Compound, Case, Functional, Remark, Result
dissociation of adsorbed AlH(CH3)2I into Al(CH3)2I* and H* on Al-terminated Al3Ta(110), -, rev-vdW-DF2, the saddle is mainly another motion than the bond's breaking, Al-H bond length in the transition state (breaking bond) 2.60 angstrom; TS imaginary mode frequency with a frozen slab (absolute value) 17 cm-1; total net Bader charge of the adsorbed species in the TS geometry -1.58 e; ZPE(TS) − ZPE(reactant state) 0.00 eV
rutile TiO2 with 1 Si for Ti in 8 formula units, "(110) film clamped to the lattice of MoO2, space group Cm, the ideal rutile cell's axes a ≤ b", r²SCAN+rVV10, "not checked against measurements; for one orientation of the dopants; the cell is polar, so this may be a frozen ferroelectric's response; undoped rutile TiO2 comes out much too soft; includes local shifts around the defects", polarization P from ionic displacements and formal charges 3.1 μC cm⁻²
amorphous HfO2 with 6.7 OH per nm², "dimethylbis(methylcyclopentadienyl)hafnium adsorbed on a full inhibitor layer of acetic acid (bound by AcOH + OH* → C2H3O2* + H2O; 6.7 per nm²), 1.19 nm² cell", transition-state theory on HSE06-D3(BJ)//r²SCAN+rVV10, not checked against measurements; one patch of a glass that a learned potential made; with estimated vibrations, Arrhenius activation energy of molecular desorption at 250 °C 0.75 eV; base-10 logarithm of the rate constant for desorption of the intact molecule in s⁻¹ at 150 °C 9.4; base-10 logarithm of the rate constant for desorption of the intact molecule in s⁻¹ at 250 °C 11.1; base-10 logarithm of the rate constant for desorption of the intact molecule in s⁻¹ at 350 °C 12.3
gaseous ReI, name: rhenium monoiodide, CCSD(T)//ωB97X-D3(BJ), not checked against measurements; a ground state's spin is unsure, IE_v 7.61 eV; first adiabatic ionization energy 7.52 eV; AEA 1.97 eV